First-principles data

Within DFT (r2SCAN), NiTe₂ [R-3m, rhombohedral] is found to have an average DOS within approximately ±0.2 eV of the Fermi level of 0.574 states/eV per atom and a mean Fermi velocity ⟨v_F⟩ of 4.619 10⁵ m/s. Within hybrid DFT (HSE06), Mn₂Co₂Ni₃ [Cmmm, orthorhombic] (remark: not the ground state) is found to have an average DOS within approximately ±0.2 eV of the Fermi level of 0.378 states/eV per atom, a spin polarization near the Fermi level of -42.36 % and a maximum local spin moment of 3.930 Bohr magnetons. OsNi4 [Immm] was studied in DFT (PBEsol) (remark: doubtful: the average over energy may be far from the value at the Fermi level itself, and can even change the other way), where its average DOS within approximately ±0.2 eV of the Fermi level equals 1.202 states/eV per atom. Within DFT (PBEsol), TiAu₆In [C2/m, monoclinic] is found to have an average DOS within approximately ±0.2 eV of the Fermi level of 0.338 states/eV per atom.